bare non-crystalline InGaZnO<sub>4</sub>, recoil ejection of Zn from the surface, kick along the outward normal to the Zn atom, which has 3 Zn-O bonds to the surface and lies 1.55 Å below the highest atom, 1.16 nm² cell at 0 K, one trajectory after a recoil of 11.84 eV
functional: r²SCAN molecular dynamics
remark: a learned potential made the glass
magnetic moment within the Zn's atomic spheres (at 83.82 fs): 0.28 μB
magnetic moment within the Zn's atomic spheres (at 104.82 fs): 0.22 μB
magnetic moment within the Zn's atomic spheres (at 128.82 fs): 0.15 μB